First-principles data

| Crystal | System | Method | Remark | Result |
|---|---|---|---|---|
| Y at the Σ7 (321)[-111] STGB of bcc Mo | area per solute atom of 0.93 nm² | GGA-PBEsol | only its sign in r2SCAN was checked against measurements | Rice-Wang change in work of separation per solute atom, solute at its most stable site on either fracture surface (negative if embrittling) -1.31 eV |
| Si at the coherent interface of Cu(111) with two sheets of h-BN | one solute atom per 0.66 nm², matched at 1:1 surface cells, rotated by 0°, BN strained by 0.7% and 0.7% | rev-vdW-DF2 | the same calculation in r2SCAN missed its lab check; an idealized interface, with no sites tried inside the BN | Rice-Wang change in cleavage work per impurity atom (negative when embrittling), impurity left on the Cu side of the cleaved interface -0.01 eV |
| arsenic impurity at the CSL Σ5 (310)[001] symmetric tilt boundary in fcc copper | area per solute atom of 0.81 nm² | GGA-PBEsol | only its sign in r2SCAN was checked against measurements | Rice-Wang change in work of separation per solute atom, solute left in its as-cleaved position (negative if embrittling) -0.89 eV |
| Ti replacing Cu at the coincident-site interface formed by Al-terminated θ-CuAl2(001) and O-terminated α-quartz SiO2(0001) | Γ = 1/1.08 atoms/nm², 3:5 interface supercell, twisted by 15°, SiO2 lattice strained 3.5% and -0.4% | GGA-PBEsol | the same calculation in r2SCAN missed its lab check; an idealized interface, with no sites tried inside the SiO2; the partner has distorted; may depend strongly on the coverage; the conductor would break within itself first; the fracture surfaces are metastable; the bare oxygen-rich face may have a lower form | free-surface minus interface segregation energy per solute atom (Rice-Wang, negative = embrittling), with the solute on the CuAl2 fracture surface 0.50 eV |
| Mg at the coincidence interface of Mo(110) with TiN(001) | one solute atom per 0.84 nm², matched at 12:10 surface cells, rotated by 26.2°, TiN strained by -1.9% and -4.1% | GGA-PBEsol | the same calculation in r2SCAN missed its lab check; an idealized interface, with no sites tried inside the TiN; the fracture surfaces are metastable | free-surface minus interface segregation energy per solute atom (Rice-Wang, negative = embrittling), with the solute on the TiN fracture surface 1.04 eV |
| In at the coincidence interface of Rh(111) with β-Si3N4(0001) | one solute atom per 1.56 nm², matched at 25:3 surface cells, rotated by 30°, Si3N4 strained by 2% and 2% | r²SCAN | this method missed its lab check; an idealized interface, with no sites tried inside the Si3N4; the host has moments that may be an artifact; may not be fully relaxed; the fracture surfaces are metastable | Rice-Wang change in cleavage work per impurity atom (negative when embrittling), impurity left on the Rh side of the cleaved interface -0.60 eV; change in ideal work of separation per area, solute remaining on the Rh surface -0.06 J/m^2 |
| Co-for-Ru substitution at the CSL interface of RuAl(110) and WC-type TaN(0001) (Ta-terminated) | Γ = 1/1.51 atoms/nm², 6:10 interface supercell, twisted by 24.7°, TaN lattice strained 1.6% and -0.5% | GGA-PBEsol | the same calculation in r2SCAN missed its lab check; an idealized interface, with no sites tried inside the TaN; the conductor would break within itself first | free-surface minus interface segregation energy per solute atom (Rice-Wang, negative = embrittling), with the solute on the RuAl fracture surface 0.16 eV |
| Zn substituting for Sc at the Σ5 (310)[001] symmetric tilt grain boundary in L1_2-Al3Sc | area per solute atom of 1.06 nm² | GGA-PBEsol | not checked against measurements | Rice-Wang change in work of separation per solute atom, solute at its most stable site on either fracture surface (negative if embrittling) -0.56 eV |
| bismuth segregated at the Mo(110)∥Ru(0001) coincidence interface | Γ = 1/1.05 atoms/nm², 15:16 interface supercell, twisted by 24.7°, Ru lattice strained 3% and 0.9% | r²SCAN | this method missed its lab check; an idealized interface, with no sites tried inside the Ru | Rice-Wang change in cleavage work per impurity atom (negative when embrittling), impurity left on the Mo side of the cleaved interface -3.33 eV; change in ideal work of separation per area, solute remaining on the Mo surface -0.51 J/m^2 |
| C_Si at the coincidence interface of Pnma NiSi(010) with a graphene bilayer | 1 solute atom/1.13 nm², supercell matching 4:21 surface cells, rotation θ = 12.6°, ε(graphene) = 2.4%, 1% | RPBE+D4 | the same calculation in r2SCAN missed its lab check; an idealized interface, with no sites tried inside the graphene; a lower, rearranged form isn't counted | free-surface minus interface segregation energy per solute atom (Rice-Wang, negative = embrittling), with the solute on the NiSi fracture surface -0.11 eV |
| cobalt at the coincidence-lattice interface of rhodium (111) with the nitrogen-terminated (0001) face of WC-type TaN | Γ = 1/1.00 atoms/nm², 16:13 interface supercell, twisted by 13.9°, TaN lattice strained 1.5% and 1.5% | RPBE | the same calculation in r2SCAN missed its lab check; an idealized interface, with no sites tried inside the TaN; the fracture surfaces are metastable | free-surface minus interface segregation energy per solute atom (Rice-Wang, negative = embrittling), with the solute on the TaN fracture surface 0.36 eV |
| Mn at the Ru(0001)/N-terminated wurtzite AlN(000-1) coincidence interface | Γ = 1/0.76 atoms/nm², 4:3 interface supercell, twisted by 30°, AlN lattice strained 0.5% and 0.5% | RPBE | the same calculation in r2SCAN missed its lab check; an idealized interface, with no sites tried inside the AlN; includes a transfer of charge that parted faces wouldn't have | free-surface minus interface segregation energy per solute atom (Rice-Wang, negative = embrittling), with the solute on the AlN fracture surface -1.58 eV |